PBEsol ΔSCF on r²SCAN+rVV10 geometries predicts that a surface Mo atom (bonded to O and 10 Mo, and to C of the adsorbate; 1.2 Å below the adsorbate-free surface's top heavy atom) beside intact adsorbed CO2 on Mo(110)-(2×1) with 0.5 ML of O in threefold hollow sites (surface concentration Γ = 0.89 nm⁻²) has a Mo 3d5/2 BE (vs. EF, one-point calibration to experiment) of 227.85 eV and a Mo 3d5/2 core-level shift with respect to the substrate line of -0.05 eV.